## gas-phase reaction Hf(CH3O)3Cp + cyclo[NHSiH2NHSiH2] → Hf(NHSiH2NHSiH2OCH3)(CH3O)2Cp, second reactant: a molecular model of a silazane ring of two Si; surface modeled: silicon nitride
collision-limit rate theory on r2SCAN-D4//ωB97X-D3(BJ) results
remark: not checked against measurements; no saddle was found, and the real rate may be far lower; the new group bends back onto the metal, which a surface may not allow; a structure keeps a stray imaginary mode; a second search found a slower path, over a saddle
log10 of an upper bound on the rate constant in cm³ molecule⁻¹ s⁻¹ (100 °C, high-pressure limit): -9.6
log10 of an upper bound on the rate constant in cm³ molecule⁻¹ s⁻¹ (200 °C, high-pressure limit): -9.5
log10 of an upper bound on the rate constant in cm³ molecule⁻¹ s⁻¹ (300 °C, high-pressure limit): -9.5
log10 of an upper bound on the rate constant in cm³ molecule⁻¹ s⁻¹ (400 °C, high-pressure limit): -9.5

## gas-phase formation of RuH2(CO)3 and HCl from RuHCl(CO)3 and H2 by protonolysis
collision-limit rate theory on r2SCAN-D4//ωB97X-D3(BJ) results
remark: the same calculation in ωB97M-V missed its lab check on rates; no saddle was found, and the real rate may be far lower
log10 of an upper bound on the rate constant in cm³ molecule⁻¹ s⁻¹ (100 °C, high-pressure limit): -19.9
log10 of an upper bound on the rate constant in cm³ molecule⁻¹ s⁻¹ (200 °C, high-pressure limit): -17.3
log10 of an upper bound on the rate constant in cm³ molecule⁻¹ s⁻¹ (300 °C, high-pressure limit): -15.6
log10 of an upper bound on the rate constant in cm³ molecule⁻¹ s⁻¹ (400 °C, high-pressure limit): -14.5

## ligand-exchange pathway from RuF5 + AlI3 to RuF4I + AlFI2 in the gas phase
collision theory for hard spheres 5 Å across results
remark: not checked against measurements; no saddle was found, and the real rate may be far lower; one step's saddle wasn't found in DFT
log10 of an upper bound on the rate constant in cm³ molecule⁻¹ s⁻¹ (100 °C, high-pressure limit): -9.7
log10 of an upper bound on the rate constant in cm³ molecule⁻¹ s⁻¹ (200 °C, high-pressure limit): -9.7
log10 of an upper bound on the rate constant in cm³ molecule⁻¹ s⁻¹ (300 °C, high-pressure limit): -9.6
log10 of an upper bound on the rate constant in cm³ molecule⁻¹ s⁻¹ (400 °C, high-pressure limit): -9.6

## ligand-exchange pathway from WH2(O)Cl2 + BH3 to WH3(O)Cl + BH2Cl in the gas phase
collision-limit rate theory on r2SCAN-D4//ωB97X-D3(BJ) results
remark: not checked against measurements; no saddle was found, and the real rate may be far lower
log10 of an upper bound on the rate constant in cm³ molecule⁻¹ s⁻¹ (100 °C, high-pressure limit): -9.9
log10 of an upper bound on the rate constant in cm³ molecule⁻¹ s⁻¹ (200 °C, high-pressure limit): -9.7
log10 of an upper bound on the rate constant in cm³ molecule⁻¹ s⁻¹ (300 °C, high-pressure limit): -9.5
log10 of an upper bound on the rate constant in cm³ molecule⁻¹ s⁻¹ (400 °C, high-pressure limit): -9.4

## the gas-phase protolysis ScH2Cl + H2 → ScH3 + HCl
collision-limit rate theory on PW6B95-D3(BJ)//ωB97X-D3(BJ) results
remark: the same calculation in ωB97M-V missed its lab check on rates; no saddle was found, and the real rate may be far lower
log10 of an upper bound on the rate constant in cm³ molecule⁻¹ s⁻¹ (100 °C, high-pressure limit): -40.1
log10 of an upper bound on the rate constant in cm³ molecule⁻¹ s⁻¹ (200 °C, high-pressure limit): -33.5
log10 of an upper bound on the rate constant in cm³ molecule⁻¹ s⁻¹ (300 °C, high-pressure limit): -29.2
log10 of an upper bound on the rate constant in cm³ molecule⁻¹ s⁻¹ (400 °C, high-pressure limit): -26.1

## the gas-phase ligand exchange Hf(N(CH3)2)3Cp + AlH3 → HfH(N(CH3)2)2Cp + AlH2(N(CH3)2)
collision theory for hard spheres 5 Å across results
remark: not checked against measurements; no saddle was found, and the real rate may be far lower; one step's saddle wasn't found in DFT; the pair may be trapped as a complex
log10 of an upper bound on the rate constant in cm³ molecule⁻¹ s⁻¹ (100 °C, high-pressure limit): -9.4
log10 of an upper bound on the rate constant in cm³ molecule⁻¹ s⁻¹ (200 °C, high-pressure limit): -9.3
log10 of an upper bound on the rate constant in cm³ molecule⁻¹ s⁻¹ (300 °C, high-pressure limit): -9.3
log10 of an upper bound on the rate constant in cm³ molecule⁻¹ s⁻¹ (400 °C, high-pressure limit): -9.3

## the gas-phase protolysis Zr(NH2)2F2 + NH3 → Zr(NH2)3F + HF
collision-limit rate theory on PBE0-D3(BJ)//ωB97X-D3(BJ) results
remark: the same calculation in ωB97M-V missed its lab check on rates; no saddle was found, and the real rate may be far lower
log10 of an upper bound on the rate constant in cm³ molecule⁻¹ s⁻¹ (100 °C, high-pressure limit): -25.6
log10 of an upper bound on the rate constant in cm³ molecule⁻¹ s⁻¹ (200 °C, high-pressure limit): -22.2
log10 of an upper bound on the rate constant in cm³ molecule⁻¹ s⁻¹ (300 °C, high-pressure limit): -19.9
log10 of an upper bound on the rate constant in cm³ molecule⁻¹ s⁻¹ (400 °C, high-pressure limit): -18.3

## gas-phase abstraction from Al(CH3)3 by atomic bromine to form Al(CH2)(CH3)2 and HBr
collision-limit rate theory on CCSD(T)//ωB97X-D3(BJ) results
remark: this method's rates of abstraction were about tenfold off measurements; no saddle was found, and the real rate may be far lower; the pair may be trapped as a complex
log10 of an upper bound on the rate constant in cm³ molecule⁻¹ s⁻¹ (100 °C, high-pressure limit): -13.7
log10 of an upper bound on the rate constant in cm³ molecule⁻¹ s⁻¹ (200 °C, high-pressure limit): -12.3
log10 of an upper bound on the rate constant in cm³ molecule⁻¹ s⁻¹ (300 °C, high-pressure limit): -11.4
log10 of an upper bound on the rate constant in cm³ molecule⁻¹ s⁻¹ (400 °C, high-pressure limit): -10.7

## ReCl5 + SiCl2 → Re(SiCl3)Cl4 (insertion, gas phase)
collision theory for hard spheres 5 Å across results
remark: not checked against measurements; no saddle was found, and the real rate may be far lower; may be far slower at low pressure; a second search found a slower path, over a saddle
log10 of an upper bound on the rate constant in cm³ molecule⁻¹ s⁻¹ (100 °C, high-pressure limit): -9.6
log10 of an upper bound on the rate constant in cm³ molecule⁻¹ s⁻¹ (200 °C, high-pressure limit): -9.6
log10 of an upper bound on the rate constant in cm³ molecule⁻¹ s⁻¹ (300 °C, high-pressure limit): -9.5
log10 of an upper bound on the rate constant in cm³ molecule⁻¹ s⁻¹ (400 °C, high-pressure limit): -9.5

## NbF5 + SiHCl → Nb(SiHClF)F4 (insertion, gas phase)
collision theory for hard spheres 5 Å across results
remark: not checked against measurements; no saddle was found, and the real rate may be far lower; may be far slower at low pressure
log10 of an upper bound on the rate constant in cm³ molecule⁻¹ s⁻¹ (100 °C, high-pressure limit): -9.5
log10 of an upper bound on the rate constant in cm³ molecule⁻¹ s⁻¹ (200 °C, high-pressure limit): -9.4
log10 of an upper bound on the rate constant in cm³ molecule⁻¹ s⁻¹ (300 °C, high-pressure limit): -9.4
log10 of an upper bound on the rate constant in cm³ molecule⁻¹ s⁻¹ (400 °C, high-pressure limit): -9.4

## gas-phase formation of Sc(CH3S)Cl2 and HCl from ScCl3 and CH3SH by protonolysis
collision-limit rate theory on CCSD(T)//ωB97X-D3(BJ) results
remark: the same calculation in ωB97M-V missed its lab check on rates; no saddle was found, and the real rate may be far lower
log10 of an upper bound on the rate constant in cm³ molecule⁻¹ s⁻¹ (100 °C, high-pressure limit): -19.9
log10 of an upper bound on the rate constant in cm³ molecule⁻¹ s⁻¹ (200 °C, high-pressure limit): -17.8
log10 of an upper bound on the rate constant in cm³ molecule⁻¹ s⁻¹ (300 °C, high-pressure limit): -16.3
log10 of an upper bound on the rate constant in cm³ molecule⁻¹ s⁻¹ (400 °C, high-pressure limit): -15.3

## gas-phase formation of Ru(NH2)3Cl and HCl from Ru(NH2)2Cl2 and NH3 by protonolysis
collision-limit rate theory on CCSD(T)//ωB97X-D3(BJ) results
remark: the same calculation in ωB97M-V missed its lab check on rates; no saddle was found, and the real rate may be far lower; the pair may be trapped as a complex
log10 of an upper bound on the rate constant in cm³ molecule⁻¹ s⁻¹ (100 °C, high-pressure limit): -16.5
log10 of an upper bound on the rate constant in cm³ molecule⁻¹ s⁻¹ (200 °C, high-pressure limit): -15.1
log10 of an upper bound on the rate constant in cm³ molecule⁻¹ s⁻¹ (300 °C, high-pressure limit): -14.1
log10 of an upper bound on the rate constant in cm³ molecule⁻¹ s⁻¹ (400 °C, high-pressure limit): -13.4

## gas-phase protolysis Ir(acac)(cod) + (CH3)3CNH2 → Ir((CH3)3CNH)(cod) + Hacac, Hacac: acetylacetone (enol), acac: acetylacetonate, cod: 1,5-cyclooctadiene
collision-limit rate theory on PBE0-D3(BJ)//ωB97X-D3(BJ) results
remark: the same calculation in ωB97M-V missed its lab check on rates; no saddle was found, and the real rate may be far lower
log10 of an upper bound on the rate constant in cm³ molecule⁻¹ s⁻¹ (100 °C, high-pressure limit): -28.3
log10 of an upper bound on the rate constant in cm³ molecule⁻¹ s⁻¹ (200 °C, high-pressure limit): -24.1
log10 of an upper bound on the rate constant in cm³ molecule⁻¹ s⁻¹ (300 °C, high-pressure limit): -21.4
log10 of an upper bound on the rate constant in cm³ molecule⁻¹ s⁻¹ (400 °C, high-pressure limit): -19.5

## the gas-phase protolysis Ga(OH)F2 + H2O → Ga(OH)2F + HF
collision-limit rate theory on CCSD(T)//ωB97X-D3(BJ) results
remark: the same calculation in ωB97M-V missed its lab check on rates; no saddle was found, and the real rate may be far lower
log10 of an upper bound on the rate constant in cm³ molecule⁻¹ s⁻¹ (100 °C, high-pressure limit): -12.3
log10 of an upper bound on the rate constant in cm³ molecule⁻¹ s⁻¹ (200 °C, high-pressure limit): -11.8
log10 of an upper bound on the rate constant in cm³ molecule⁻¹ s⁻¹ (300 °C, high-pressure limit): -11.4
log10 of an upper bound on the rate constant in cm³ molecule⁻¹ s⁻¹ (400 °C, high-pressure limit): -11.1

## gas-phase abstraction SiH(N(CH3)2)3 + F → SiH(N(CH2)(CH3))(N(CH3)2)2 + HF
collision theory for hard spheres 5 Å across results
remark: not checked against measurements; no saddle was found, and the real rate may be far lower
log10 of an upper bound on the rate constant in cm³ molecule⁻¹ s⁻¹ (100 °C, high-pressure limit): -9.3
log10 of an upper bound on the rate constant in cm³ molecule⁻¹ s⁻¹ (200 °C, high-pressure limit): -9.2
log10 of an upper bound on the rate constant in cm³ molecule⁻¹ s⁻¹ (300 °C, high-pressure limit): -9.2
log10 of an upper bound on the rate constant in cm³ molecule⁻¹ s⁻¹ (400 °C, high-pressure limit): -9.1

## the gas-phase ligand exchange TaH(CH3)3Cl + AlH3 → TaH2(CH3)3 + AlH2Cl
collision-limit rate theory on ωB97M-V//ωB97X-D3(BJ) results
remark: not checked against measurements; no saddle was found, and the real rate may be far lower; the pair may be trapped as a complex
log10 of an upper bound on the rate constant in cm³ molecule⁻¹ s⁻¹ (100 °C, high-pressure limit): -10.0
log10 of an upper bound on the rate constant in cm³ molecule⁻¹ s⁻¹ (200 °C, high-pressure limit): -9.7
log10 of an upper bound on the rate constant in cm³ molecule⁻¹ s⁻¹ (300 °C, high-pressure limit): -9.5
log10 of an upper bound on the rate constant in cm³ molecule⁻¹ s⁻¹ (400 °C, high-pressure limit): -9.4

## the gas-phase ligand exchange Ni(tmeda)Cl2 + Al(C2H5)3 → Ni(tmeda)(C2H5)Cl + Al(C2H5)2Cl, tmeda: tetramethylethylenediamine
collision-limit rate theory on PW6B95-D3(BJ)//ωB97X-D3(BJ) results
remark: not checked against measurements; no saddle was found, and the real rate may be far lower; a ground state's spin is unsure
log10 of an upper bound on the rate constant in cm³ molecule⁻¹ s⁻¹ (100 °C, high-pressure limit): -12.4
log10 of an upper bound on the rate constant in cm³ molecule⁻¹ s⁻¹ (200 °C, high-pressure limit): -11.7
log10 of an upper bound on the rate constant in cm³ molecule⁻¹ s⁻¹ (300 °C, high-pressure limit): -11.2
log10 of an upper bound on the rate constant in cm³ molecule⁻¹ s⁻¹ (400 °C, high-pressure limit): -10.9

## ligand-exchange pathway from Sc(C2H5)Br2 + Zn(C2H5)2 to Sc(C2H5)2Br + Zn(C2H5)Br in the gas phase
collision-limit rate theory on PBE0-D3(BJ)//ωB97X-D3(BJ) results
remark: not checked against measurements; no saddle was found, and the real rate may be far lower
log10 of an upper bound on the rate constant in cm³ molecule⁻¹ s⁻¹ (100 °C, high-pressure limit): -16.5
log10 of an upper bound on the rate constant in cm³ molecule⁻¹ s⁻¹ (200 °C, high-pressure limit): -15.1
log10 of an upper bound on the rate constant in cm³ molecule⁻¹ s⁻¹ (300 °C, high-pressure limit): -14.1
log10 of an upper bound on the rate constant in cm³ molecule⁻¹ s⁻¹ (400 °C, high-pressure limit): -13.4

## gas-phase reaction Ta(N(CH3)2)5 + HI → Ta(N(CH3)2)4I + HN(CH3)2
collision theory for hard spheres 5 Å across results
remark: not checked against measurements; no saddle was found, and the real rate may be far lower
log10 of an upper bound on the rate constant in cm³ molecule⁻¹ s⁻¹ (100 °C, high-pressure limit): -9.6
log10 of an upper bound on the rate constant in cm³ molecule⁻¹ s⁻¹ (200 °C, high-pressure limit): -9.6
log10 of an upper bound on the rate constant in cm³ molecule⁻¹ s⁻¹ (300 °C, high-pressure limit): -9.6
log10 of an upper bound on the rate constant in cm³ molecule⁻¹ s⁻¹ (400 °C, high-pressure limit): -9.5

## gas-phase reaction Nb(N(CH3)2)5 + HCOOH → Nb(N(CH3)2)4(HCOO) + HN(CH3)2
collision theory for hard spheres 5 Å across results
remark: not checked against measurements; no saddle was found, and the real rate may be far lower
log10 of an upper bound on the rate constant in cm³ molecule⁻¹ s⁻¹ (100 °C, high-pressure limit): -9.5
log10 of an upper bound on the rate constant in cm³ molecule⁻¹ s⁻¹ (200 °C, high-pressure limit): -9.4
log10 of an upper bound on the rate constant in cm³ molecule⁻¹ s⁻¹ (300 °C, high-pressure limit): -9.4
log10 of an upper bound on the rate constant in cm³ molecule⁻¹ s⁻¹ (400 °C, high-pressure limit): -9.3

## the gas-phase ligand exchange ScCl3 + GeH4 → ScHCl2 + GeH3Cl
collision-limit rate theory on ωB97M-V//ωB97X-D3(BJ) results
remark: not checked against measurements; no saddle was found, and the real rate may be far lower
log10 of an upper bound on the rate constant in cm³ molecule⁻¹ s⁻¹ (100 °C, high-pressure limit): -29.0
log10 of an upper bound on the rate constant in cm³ molecule⁻¹ s⁻¹ (200 °C, high-pressure limit): -24.5
log10 of an upper bound on the rate constant in cm³ molecule⁻¹ s⁻¹ (300 °C, high-pressure limit): -21.5
log10 of an upper bound on the rate constant in cm³ molecule⁻¹ s⁻¹ (400 °C, high-pressure limit): -19.4

## gas-phase protolysis Sc(acac)3 + CH3OH → Sc(CH3O)(acac)2 + Hacac, Hacac: acetylacetone (enol), acac: acetylacetonate
collision-limit rate theory on ωB97M-V//ωB97X-D3(BJ) results
remark: this method missed its lab check on rates; no saddle was found, and the real rate may be far lower
log10 of an upper bound on the rate constant in cm³ molecule⁻¹ s⁻¹ (100 °C, high-pressure limit): -18.5
log10 of an upper bound on the rate constant in cm³ molecule⁻¹ s⁻¹ (200 °C, high-pressure limit): -16.3
log10 of an upper bound on the rate constant in cm³ molecule⁻¹ s⁻¹ (300 °C, high-pressure limit): -14.8
log10 of an upper bound on the rate constant in cm³ molecule⁻¹ s⁻¹ (400 °C, high-pressure limit): -13.8

## gas-phase ligand exchange AlH(CH3)2 + Al(N(CH3)2)3 → AlH(N(CH3)2)(CH3) + Al(N(CH3)2)2(CH3)
collision theory for hard spheres 5 Å across results
remark: not checked against measurements; no saddle was found, and the real rate may be far lower; the pair may be trapped as a complex
log10 of an upper bound on the rate constant in cm³ molecule⁻¹ s⁻¹ (100 °C, high-pressure limit): -9.5
log10 of an upper bound on the rate constant in cm³ molecule⁻¹ s⁻¹ (200 °C, high-pressure limit): -9.4
log10 of an upper bound on the rate constant in cm³ molecule⁻¹ s⁻¹ (300 °C, high-pressure limit): -9.4
log10 of an upper bound on the rate constant in cm³ molecule⁻¹ s⁻¹ (400 °C, high-pressure limit): -9.3

## ligand-exchange pathway from Ti(CH3)Cl3 + AlH(CH3)2 to TiH(CH3)Cl2 + Al(CH3)2Cl in the gas phase
collision-limit rate theory on PW6B95-D3(BJ)//ωB97X-D3(BJ) results
remark: not checked against measurements; no saddle was found, and the real rate may be far lower
log10 of an upper bound on the rate constant in cm³ molecule⁻¹ s⁻¹ (100 °C, high-pressure limit): -11.4
log10 of an upper bound on the rate constant in cm³ molecule⁻¹ s⁻¹ (200 °C, high-pressure limit): -10.8
log10 of an upper bound on the rate constant in cm³ molecule⁻¹ s⁻¹ (300 °C, high-pressure limit): -10.4
log10 of an upper bound on the rate constant in cm³ molecule⁻¹ s⁻¹ (400 °C, high-pressure limit): -10.2

## ligand-exchange pathway from HfH3F + BH3 to HfH4 + BH2F in the gas phase
collision-limit rate theory on PBE0-D3(BJ)//ωB97X-D3(BJ) results
remark: not checked against measurements; no saddle was found, and the real rate may be far lower; the pair may be trapped as a complex
log10 of an upper bound on the rate constant in cm³ molecule⁻¹ s⁻¹ (100 °C, high-pressure limit): -23.6
log10 of an upper bound on the rate constant in cm³ molecule⁻¹ s⁻¹ (200 °C, high-pressure limit): -20.6
log10 of an upper bound on the rate constant in cm³ molecule⁻¹ s⁻¹ (300 °C, high-pressure limit): -18.6
log10 of an upper bound on the rate constant in cm³ molecule⁻¹ s⁻¹ (400 °C, high-pressure limit): -17.2

## gas-phase ligand substitution of Ta(CH3O)5 with SiH3N(CH3)2, giving Ta(N(CH3)2)(CH3O)4 and releasing SiH3OCH3
collision-limit rate theory on r2SCAN-D4//ωB97X-D3(BJ) results
remark: not checked against measurements; no saddle was found, and the real rate may be far lower
log10 of an upper bound on the rate constant in cm³ molecule⁻¹ s⁻¹ (100 °C, high-pressure limit): -11.3
log10 of an upper bound on the rate constant in cm³ molecule⁻¹ s⁻¹ (200 °C, high-pressure limit): -11.0
log10 of an upper bound on the rate constant in cm³ molecule⁻¹ s⁻¹ (300 °C, high-pressure limit): -10.8
log10 of an upper bound on the rate constant in cm³ molecule⁻¹ s⁻¹ (400 °C, high-pressure limit): -10.7

## the gas-phase abstraction SiH(CH3)3 + Br → Si(CH3)3 + HBr
collision-limit rate theory on r2SCAN-D4//ωB97X-D3(BJ) results
remark: no saddle was found, and the real rate may be far lower
log10 of an upper bound on the rate constant in cm³ molecule⁻¹ s⁻¹ (100 °C, high-pressure limit): -9.8
log10 of an upper bound on the rate constant in cm³ molecule⁻¹ s⁻¹ (200 °C, high-pressure limit): -9.6
log10 of an upper bound on the rate constant in cm³ molecule⁻¹ s⁻¹ (300 °C, high-pressure limit): -9.5
log10 of an upper bound on the rate constant in cm³ molecule⁻¹ s⁻¹ (400 °C, high-pressure limit): -9.4

## the gas-phase ligand exchange Hf(CH3O)2(CH3)2 + Al(CH3)3 → Hf(CH3O)(CH3)3 + Al(CH3O)(CH3)2
collision-limit rate theory on ωB97M-V//ωB97X-D3(BJ) results
remark: not checked against measurements; no saddle was found, and the real rate may be far lower; the pair may be trapped as a complex
log10 of an upper bound on the rate constant in cm³ molecule⁻¹ s⁻¹ (100 °C, high-pressure limit): -15.9
log10 of an upper bound on the rate constant in cm³ molecule⁻¹ s⁻¹ (200 °C, high-pressure limit): -14.4
log10 of an upper bound on the rate constant in cm³ molecule⁻¹ s⁻¹ (300 °C, high-pressure limit): -13.4
log10 of an upper bound on the rate constant in cm³ molecule⁻¹ s⁻¹ (400 °C, high-pressure limit): -12.7

## ligand-exchange pathway from NbHF4 + BH3 to NbH2F3 + BH2F in the gas phase
collision-limit rate theory on ωB97M-V//ωB97X-D3(BJ) results
remark: not checked against measurements; no saddle was found, and the real rate may be far lower
log10 of an upper bound on the rate constant in cm³ molecule⁻¹ s⁻¹ (100 °C, high-pressure limit): -11.8
log10 of an upper bound on the rate constant in cm³ molecule⁻¹ s⁻¹ (200 °C, high-pressure limit): -11.1
log10 of an upper bound on the rate constant in cm³ molecule⁻¹ s⁻¹ (300 °C, high-pressure limit): -10.7
log10 of an upper bound on the rate constant in cm³ molecule⁻¹ s⁻¹ (400 °C, high-pressure limit): -10.4

## the gas-phase protolysis Zr(N(CH3)2)4 + HI → Zr(N(CH3)2)3I + HN(CH3)2
collision theory for hard spheres 5 Å across results
remark: not checked against measurements; no saddle was found, and the real rate may be far lower
log10 of an upper bound on the rate constant in cm³ molecule⁻¹ s⁻¹ (100 °C, high-pressure limit): -9.6
log10 of an upper bound on the rate constant in cm³ molecule⁻¹ s⁻¹ (200 °C, high-pressure limit): -9.6
log10 of an upper bound on the rate constant in cm³ molecule⁻¹ s⁻¹ (300 °C, high-pressure limit): -9.5
log10 of an upper bound on the rate constant in cm³ molecule⁻¹ s⁻¹ (400 °C, high-pressure limit): -9.5

## the gas-phase protolysis Co(tmeda)Cl2 + HN(CH3)2 → Co(N(CH3)2)(tmeda)Cl + HCl, tmeda: tetramethylethylenediamine
collision-limit rate theory on r2SCAN-D4//ωB97X-D3(BJ) results
remark: the same calculation in ωB97M-V missed its lab check on rates; no saddle was found, and the real rate may be far lower
log10 of an upper bound on the rate constant in cm³ molecule⁻¹ s⁻¹ (100 °C, high-pressure limit): -27.3
log10 of an upper bound on the rate constant in cm³ molecule⁻¹ s⁻¹ (200 °C, high-pressure limit): -23.7
log10 of an upper bound on the rate constant in cm³ molecule⁻¹ s⁻¹ (300 °C, high-pressure limit): -21.4
log10 of an upper bound on the rate constant in cm³ molecule⁻¹ s⁻¹ (400 °C, high-pressure limit): -19.7

## gas-phase protolytic ligand exchange between InF3 and CH3CH(CH3)OH forming In(CH3CH(CH3)O)F2 and HF
collision-limit rate theory on CCSD(T)//ωB97X-D3(BJ) results
remark: the same calculation in ωB97M-V missed its lab check on rates; no saddle was found, and the real rate may be far lower; the pair may be trapped as a complex
log10 of an upper bound on the rate constant in cm³ molecule⁻¹ s⁻¹ (100 °C, high-pressure limit): -11.1
log10 of an upper bound on the rate constant in cm³ molecule⁻¹ s⁻¹ (200 °C, high-pressure limit): -11.1
log10 of an upper bound on the rate constant in cm³ molecule⁻¹ s⁻¹ (300 °C, high-pressure limit): -11.1
log10 of an upper bound on the rate constant in cm³ molecule⁻¹ s⁻¹ (400 °C, high-pressure limit): -11.1